an α-In2Se3-type monolayer of In2Se3, at -1% biaxial strain, uniform polarization reversal at fixed lattice | r2SCAN+rVV10 (remark: not checked against measurements) | switching barrier: 28.04 meV per 5-atom cell
monolayer In2S3 in the α-In2Se3 structure, ε_biaxial = +1%, homogeneous +P to −P switching, clamped cell | HSE06 on r2SCAN+rVV10 geometries (remark: not checked against measurements; not at this method's own saddle) | switching barrier: 78.90 meV per 5-atom cell
monolayer Ga2S3 in the α-In2Se3 structure, ε_biaxial = +4%, homogeneous +P to −P switching, clamped cell | r2SCAN+rVV10 (remark: not checked against measurements) | switching barrier: 22.39 meV per 5-atom cell